We ran r2SCAN+rVV10 on a surface Ni atom (bonded to 6 Al and 4 Ni, and to Mo of the adsorbate; 0.3 Å below the adsorbate-free surface's top heavy atom) beside intact adsorbed MoCl5 on bare NiAl(110) (coverage 1.08 per nm²) (remark: may be in another magnetic state) and found that its minimum Ni–Al bond length is 2.35 Å, its largest bond length d(Ni–Al) is 2.50 Å, its shortest Ni–Ni bond is 2.72 Å, its max. Ni-Ni bond distance is 2.93 Å and its length of the Ni-Mo bond to the adsorbed species is 2.61 Å.